{"formula": "Si substituting for Al at the Σ5 (310)[001] symmetric tilt grain boundary in RhAl with the CsCl structure", "case": "A = 0.84 nm² per solute", "xc": "RPBE", "remark": "not checked against measurements", "min E_seg vs. substitutional solute in bulk RhAl (E_seg < 0: segregation favored) [eV]": -0.51}